Simulation summary

compound & symmetry & system & functional & remark & result & experiment \\
\hline
NaLaHf$_2$O$_6$ & P4/mmm, no. 123 & - & LDA (VWN) & doubtful & hole mass (harmonic mean over directions) 1.681 m_e & - \\
anatase TiO$_2$ & - & +1.2% isotropic strain within the (001) plane & GFN1-xTB (tight binding) & doubtful & hole mass (harmonic mean over directions) 1.282 m_e & unstrained TiO2 (anatase, I41/amd): hole mass 0.8 m_e \\
high quartz (SiO$_2$) & - & 5 GPa & PBE+D3(BJ) & doubtful & hole mass (harmonic mean over directions) 2.761 m_e & - \\
ordered W$_{0.5}$Mo$_{0.5}$S$_2$ & - & isolated sheet, +0.75% equibiaxial in-plane strain & GFN1-xTB (tight binding) & - & hole mass (harmonic mean over directions) 1.087 m_e; energy relative to the unstrained cell 1.295 meV/atom; mean in-plane stress, positive in tension 0.895 N/m & - \\
LaScAl$_2$O$_6$ & P4/mmm, no. 123 & - & r2SCAN+D3(BJ)-ATM & - & hole mass (harmonic mean over directions) 0.855 m_e & - \\
Mo2S3Te & P3m1 & -4.5% biaxial strain in the (0001) plane & vdW-DF2 & - & hole mass (harmonic mean over directions) 0.882 m_e & - \\
ScNbO4 & Cmmm & +6.75% shear strain between [001] and [100] & PBE & - & hole mass (harmonic mean over directions) 2.261 m_e; energy relative to the unstrained cell 20.66 meV/atom; shear stress 8.087 GPa & - \\
CsKMgTe$_2$ & P-4m2, no. 115 & - & PBEsol+SOC & - & hole mass (harmonic mean over directions) 0.993 m_e & - \\